Simulation summary

Formula & Case & Functional & Remark & Binding energy versus interstitial F 6.3 Å into amorphous InGaZnO$_4$, positive if bound, p-type limit with E$_F$ at the a-InGaZnO$_4$ VBM [eV] & Binding energy relative to interstitial F 6.3 Å into amorphous InGaZnO$_4$, bound positive, midgap Fermi level of amorphous InGaZnO$_4$ [eV] \\
\hline
near-interfacial V_O defect with one F atom added, a-Al$_2$O$_3$ on a-InGaZnO$_4$ & 0.7 Å from interface 2 on the amorphous InGaZnO$_4$ side & r2SCAN & one site in one model; a lower structure may be missing; not checked against measurements & 1.50 & 2.27 \\